An O atom (neighbours Zn at 1.83 Å (which has 3 O), Zn at 1.86 Å (4 O), Zn at 1.91 Å (4 O); 2.89 Å from the defect) at an O vacancy (charge +2; the missing O was bonded to 1 In, 1 Ga and 1 Zn; nearest metals Zn at 2.2 Å, Ga at 3.0 Å, Zn at 3.4 Å, In at 3.4 Å and Zn at 3.4 Å) in amorphous InGaZnO4 of low density (5.24 g/cm³) (1 eV broadening, energy scale calibrated to ZnO's measured peak) was studied in LAK with a full core hole on r2SCAN geometries (remark: such values missed their lab check; a learned potential made the glass; the structure isn't a minimum in HSE06; includes a lasting rearrangement of the glass), where its O K-edge onset energy (σ = 0.25 Mb) equals 531.30 eV, its center of gravity of the O K-edge absorption from 528 to 548 eV equals 538.58 eV, its O K-edge XANES peak energy (peak 1 of 3) equals 532.9 eV, its absorption peak position E_peak at the O K edge (peak 2 of 3) equals 535.0 eV and its E_peak (O K-edge absorption, peak 3 of 3) equals 543.2 eV. Within r2SCAN with half a core hole, an O atom (neighbours Ga at 1.86 Å (which has 5 O), Ga at 1.87 Å (4 O), Ga at 1.90 Å (5 O); 3.82 Å from the defect) at an O vacancy (charge 0; the missing O was bonded to 3 Ga; nearest metals Ga at 1.5 Å, Ga at 1.8 Å, Ga at 2.1 Å, Ga at 3.2 Å and Ga at 3.5 Å) in amorphous ternary oxide containing indium and gallium in a mole ratio of 1 to 5 (convolved with a 1 eV broadening function, energies calibrated on the observed peak of ZnO) (remark: such values missed their lab check; a learned potential made the glass) is found to have an O K-edge onset energy (σ = 0.25 Mb) of 533.01 eV, a center of gravity of the O K-edge absorption from 528 to 548 eV of 539.34 eV, an O K-edge XANES peak energy (peak 1 of 4) of 535.9 eV, an absorption peak position E_peak at the O K edge (peak 2 of 4) of 537.6 eV, an E_peak (O K-edge absorption, peak 3 of 4) of 540.7 eV and an energy position of peak 4 of 4 in the O K-edge X-ray absorption near-edge structure of 545.0 eV. An O atom (neighbours Ga at 1.84 Å (which has 4 O), Ga at 2.00 Å (5 O), Zn at 2.05 Å (4 O), Zn at 2.18 Å (5 O)) in amorphous In-Ga-Zn oxide (In:Ga:Zn = 3:2:1) (defect-free, quenched sample 7, 1 eV broadening, energy scale calibrated to ZnO's measured peak) was studied in LAK with a full core hole on r2SCAN geometries (remark: such values missed their lab check; a learned potential made the glass), where its O K-edge onset energy (σ = 0.25 Mb) equals 532.38 eV, its center of gravity of the O K-edge absorption from 528 to 548 eV equals 538.74 eV, its O K-edge XANES peak energy (peak 1 of 2) equals 535.3 eV and its absorption peak position E_peak at the O K edge (peak 2 of 2) equals 538.3 eV. Within r2SCAN with a full core hole, an O atom (neighbours Ga at 1.81 Å (which has 4 O), Ga at 1.86 Å (5 O), Zn at 2.00 Å (4 O)) in amorphous Ga-Zn oxide (Ga:Zn = 2:1) (defect-free, quenched sample 1, 1 eV broadening, energy scale calibrated to ZnO's measured peak) (remark: such values missed their lab check; a learned potential made the glass) is found to have an O K-edge onset energy (σ = 0.25 Mb) of 532.51 eV, a center of gravity of the O K-edge absorption from 528 to 548 eV of 539.10 eV, an O K-edge XANES peak energy (peak 1 of 3) of 534.8 eV, an absorption peak position E_peak at the O K edge (peak 2 of 3) of 539.5 eV and an E_peak (O K-edge absorption, peak 3 of 3) of 543.7 eV.